Simulation summary

Q: What does r2SCAN with semicore states give for an O atom (bonded to 2 Ga and 1 Zn at 1.84 to 1.95 Å) in amorphous Ga-Zn oxide (Ga:Zn = 1:5) (defect-free, quenched sample 5) (remark: such values missed their lab check; a learned potential made the glass)?
A: The ¹⁷O QCC (C_Q) is 4.09 MHz.

Task: estimate the HSE06 on r2SCAN geometries result for an O atom (bonded to 4 Zn; 2.99 Å from the defect) at an O vacancy (charge +2; the missing O was bonded to 1 In, 1 Ga and 2 Zn; nearest metals Zn at 2.1 Å, Zn at 2.3 Å, In at 2.4 Å, Ga at 2.4 Å and Zn at 3.3 Å) in a-In–Ga–Zn–O with cation ratio In:Ga:Zn = 2:1:3 (remark: such values missed their lab check; a learned potential made the glass).
Answer: ¹⁷O QCC (C_Q) -1.89 MHz

Q: What does r2SCAN with semicore states give for an O atom (bonded to 4 In at 2.09 to 2.31 Å) in indium gallium oxide (amorphous, 3 In per 1 Ga) (defect-free, melt-quenched sample 8) (remark: such values missed their lab check; a learned potential made the glass)?
A: The ¹⁷O QCC (C_Q) is 1.43 MHz.

Q: What does r2SCAN with semicore states give for an O atom (bonded to 1 In and 3 Zn at 2.00 to 2.20 Å) in indium zinc oxide (amorphous, 1 In per 2 Zn) (defect-free, melt-quenched sample 3) (remark: such values missed their lab check; a learned potential made the glass)?
A: The ¹⁷O QCC (C_Q) is -2.83 MHz.

Q: What does HSE06 on r2SCAN geometries give for an O atom (bonded to 2 In and 2 Zn; 3.18 Å from the defect) at an O vacancy with one H 2.5 Å away (charge -1; as H on metal; the missing O was bonded to 4 In; the metals nearest to the vacant site are In at 1.6 Å, In at 1.9 Å, In at 2.4 Å, In at 2.6 Å and Zn at 3.6 Å) in amorphous In-Zn oxide (In:Zn = 2:1) (remark: such values missed their lab check; a learned potential made the glass; it may ionize in a larger cell; metals trap two of the electrons, and in HSE06 such forms are almost never as stable as charge +1)?
A: The ¹⁷O QCC (C_Q) is 1.19 MHz.

Q: What does HSE06 on r2SCAN geometries give for an O atom (bonded to 3 Ga; to 4 Ga without the defect; 3.36 Å from the defect) at an O vacancy holding two H (charge 0; as two H on metals; the missing O was bonded to 1 In and 2 Ga; nearest metals Ga at 2.0 Å, In at 2.0 Å, Ga at 2.4 Å, Ga at 3.0 Å and Ga at 3.2 Å) in indium gallium oxide (amorphous, 1 In per 5 Ga) (remark: such values missed their lab check; a learned potential made the glass)?
A: The ¹⁷O QCC (C_Q) is 4.89 MHz.

Q: What does HSE06 on r2SCAN geometries give for an O atom (bonded to 1 In and 2 Ga; 3.16 Å from the defect) at interstitial H (charge +1; as a hydroxyl; nearest metals Ga at 2.4 Å, In at 2.6 Å, In at 2.7 Å, In at 2.9 Å and Ga at 3.1 Å) in indium gallium oxide (amorphous, 1 In per 2 Ga) (remark: such values missed their lab check; a learned potential made the glass)?
A: The ¹⁷O QCC (C_Q) is 3.66 MHz.

Task: estimate the r²SCAN result for an O atom (bonded to 2 In and 1 Ga; 3.43 Å from the defect) at an O vacancy holding one H (charge -1; as H on metal; the missing O was bonded to 2 In and 1 Ga; nearest metals Ga at 1.9 Å, In at 2.3 Å, In at 2.3 Å, In at 3.3 Å and In at 3.5 Å) in a-In–Ga–Zn–O with cation ratio In:Ga:Zn = 3:2:1 (remark: such values missed their lab check; a learned potential made the glass; it may ionize in a larger cell; metals trap two of the electrons, and in HSE06 such forms are almost never as stable as charge +1).
Answer: ¹⁷O QCC (C_Q) 4.81 MHz and electric field gradient asymmetry parameter 0.20

Task: estimate the r²SCAN result for an O atom (bonded to 1 In and 2 Ga; 3.55 Å from the defect) at interstitial H (charge +1; as a hydroxyl; nearest metals Zn at 2.2 Å, Zn at 2.4 Å, In at 2.6 Å, Zn at 2.6 Å and Ga at 2.9 Å) in a-In–Ga–Zn–O with cation ratio In:Ga:Zn = 1:3:2 (remark: such values missed their lab check; a learned potential made the glass).
Answer: ¹⁷O QCC (C_Q) 4.84 MHz and electric field gradient asymmetry parameter 0.19

Task: estimate the LAK on r2SCAN geometries result for an O atom (bonded to 1 Ga and 2 Zn at 1.82 to 1.92 Å) in gallium zinc oxide (amorphous, 1 Ga per 2 Zn) (defect-free, melt-quenched sample 4) (remark: such values missed their lab check; a learned potential made the glass).
Answer: ¹⁷O QCC (C_Q) 5.18 MHz

Task: estimate the HSE06 on r2SCAN geometries result for an O atom (bonded to 4 Zn; 3.94 Å from the defect) at an O vacancy holding one H (charge +1; as H on metal; the missing O was bonded to 4 Zn; nearest metals Zn at 1.9 Å, Zn at 2.0 Å, Zn at 2.0 Å, Zn at 3.0 Å and Zn at 3.5 Å) in amorphous In-Zn oxide (In:Zn = 1:3) (remark: such values missed their lab check; a learned potential made the glass).
Answer: ¹⁷O QCC (C_Q) -2.01 MHz

Q: What does r2SCAN with semicore states give for an O atom (bonded to 2 In and 1 Ga at 1.82 to 2.15 Å) in indium gallium oxide (amorphous, 1 In per 1 Ga) (defect-free, melt-quenched sample 6) (remark: such values missed their lab check; a learned potential made the glass)?
A: The ¹⁷O QCC (C_Q) is 5.20 MHz.